DFT results

DFT-r2SCAN predicts that BaSr5Zn4 (P4/mmm) has a μ_Ba of 0.09 μB.
DFT-r2SCAN predicts that AmPN3 (C2221) has an E_f of -0.82 eV atom⁻¹.
DFT-r2SCAN gives Y₂Pt₄AuGa₃ (P4̄m2, no. 115) a principal EFG component Vzz at the Y site of 6.84 ×10²¹ V/m² and an electric field gradient asymmetry η at the yttrium nucleus of 0.01.
r²SCAN+U predicts that MnFe₂(PO₄)₂·2H₂O (P1̄, no. 2) has a net magnetization of 0.00 Bohr magnetons per atom.
DFT-r2SCAN predicts that Nd₄Zr₃O₁₂ (P1̄, no. 2) has a conduction-band effective mass at 5° to the b direction of 1.2 mₑ, an electron effective mass in a direction tilted 5 degrees from the perpendicular to the ab plane of 1.4 mₑ and an electron effective mass at 8° from the normal to the bc plane of 7.8 mₑ.
DFT-r2SCAN predicts that Fe₆NiIr (Cmmm, no. 65) has a saturation magnetization of 2.26 T and a spin polarisation P(EF) of -47 %.
r²SCAN+rVV10 gives C15H14N2OSe (P-1) an energy above the convex hull of 208 meV per atom, a crystal binding energy relative to isolated atoms of 5.00 eV atom⁻¹ and a calculated density of 1.65 g/cm3.
DFT-r2SCAN predicts that Tb₃Pd₇P₄ (C2/m, no. 12) has an elastic stiffness C11 of 219 GPa, an elastic stiffness C12 of 107 GPa, an elastic stiffness C13 of 101 GPa, an elastic stiffness C22 of 202 GPa, an elastic stiffness C23 of 120 GPa and an elastic stiffness C33 of 220 GPa.